Computed values

* interface between Bi (0001) and SiO2 (110) (rutile type): r2SCAN+rVV10 metal–substrate distance 2.57 Å
* V(110) on ZnAl2O4(001) (spinel structure): r2SCAN+rVV10 metal–substrate distance 1.43 Å
* interface between K (110) and orthorhombic perovskite-type LaScO3 (100): r2SCAN+rVV10 metal–substrate distance 2.50 Å
* interface between Ta (110) and ZrO2 (100) (polar orthorhombic hafnia type): r2SCAN+rVV10 metal–substrate distance 1.35 Å
* NiAl(110) on CaO(001) (rock salt structure): r2SCAN+rVV10 metal–substrate distance 2.48 Å
* interface between Ta (110) and TiO2 (101) (anatase type): r2SCAN+rVV10 metal–substrate distance 1.47 Å
* interface between Pd (001) and ilmenite-type ZnTiO3 (10−14): r2SCAN+rVV10 metal–substrate distance 1.54 Å
* interface between CuPd (110) and Al2O3 (100) (β-gallia type): r2SCAN+rVV10 metal–substrate distance 2.40 Å
* Ag(001) on NbN(110) (rock salt structure): r2SCAN+rVV10 metal–substrate distance 2.19 Å
* interface between Bi (0001) and rock salt-type KCl (110): r2SCAN+rVV10 metal–substrate distance 3.35 Å
* interface between Ag (111) and rock salt-type LiF (001): r2SCAN+rVV10 metal–substrate distance 2.98 Å
* interface between Ta (110) and rock salt-type LiCl (001): r2SCAN+rVV10 metal–substrate distance 2.02 Å